Simulation summary

rhombohedral Ti2Sn2N (R-3m) by r²SCAN => net magnetization 0.0 μ_B/atom